DFT results

orthorhombic CePdGe in Pnma
functional: r²SCAN
net spin moment: 0.00 μB/atom